DFT results

At the transition-state theory on r²SCAN+rVV10 level, bis(ethylcyclopentadienyl)ruthenium adsorbed on a full inhibitor layer of bis(dimethylamino)dimethylsilane (bound by SiMe2(NMe2)2 + H* → SiC4H12N* + C2H7N; 2.1 per nm²) on amorphous SiO2 with 4.1 OH/nm² (1.45 nm² cell) (remark: not checked against measurements; one patch of a glass that a learned potential made; the slab has a lower form; with estimated vibrations) shows a k_B T² d ln k_des/dT for molecular desorption at 250 °C of 0.68 eV, a log10 of the pre-exponential factor for molecular desorption in s⁻¹ at 250 °C of 18.2, a log10 k_des (k_des in s⁻¹) for desorption of the intact molecule at 150 °C of 10.2, a log10 k_des (k_des in s⁻¹) for desorption of the intact molecule at 250 °C of 11.7 and a log10 k_des (k_des in s⁻¹) for desorption of the intact molecule at 350 °C of 12.8.